DFT results

rhombohedral CNTi2 (space group R-3m, #166) was studied in PBEsol, where its N(E) within ~0.2 eV of E_F equals 0.321 states/eV per atom and its ⟨v_F⟩ equals 6.105 10⁵ m/s.